{"compound": "SrRh2Ge2", "space_group": "I4/mmm", "system": "(101) face, 11.8 Å thick layer", "method": "PBE", "surface energy per unit area [J/m²]": 1.2}
{"compound": "Al10Ga2C3", "space_group": "C2", "method": "PBE", "remark": "doubtful", "mixing enthalpy with respect to R-3m Ga4C and R-3m Al4C [meV atom⁻¹]": -38.24}
{"compound": "LaSO", "space_group": "Cmce", "system": "(110) surface, 10.9 Å film", "method": "PBE", "computed direct band gap [eV]": 1.925}
{"compound": "1T-TiSe2", "space_group": "P-3m1", "expt.": "a = 3.534 Å, density = 5.26 g/cm³ (hexagonal)", "method": "PBE+D3(BJ)", "unit-cell parameter a [angstrom]": 3.482, "unit-cell edge length c [angstrom]": 5.845, "density ρ [g cm⁻³]": 5.569, "average nearest-neighbor distance [angstrom]": 2.541, "average interlayer distance d [angstrom]": 5.845}
{"compound": "Al2NP", "space_group": "P3m1", "system": "selenium-on-phosphorus substitution (SeP), site fraction 1/9", "method": "PBE", "computed E_LUMO − E_HOMO [eV]": 0.000}
{"compound": "ordered Hf0.5Zr0.5N", "space_group": "I41/amd", "system": "(001) face, 6.8 Å thick layer", "method": "PBEsol", "density of states within about 0.2 eV of the Fermi energy [states/eV per atom]": 0.365}
{"compound": "AgNiAl", "space_group": "I4mm", "system": "(110) face, 8.5 Å thick layer", "method": "optB88-vdW", "density of states within about 0.2 eV of the Fermi energy [states/eV per atom]": 0.450}
{"compound": "Hf3SeS5", "system": "nanosheet", "method": "r²SCAN", "remark": "doubtful: it includes the strain energy of another functional's geometry", "E_mix (reference: HfS2 and HfSe2 sheets of the same type) [meV atom⁻¹]": -0.469}